- V2Al in Cmcm, +2% biaxial strain in the (010) plane: HISS computed VBM–CBM gap 0.0 eV
- trigonal Pt2SnSe6 in P-3m1: HSE06+D3(BJ) B_0 58 GPa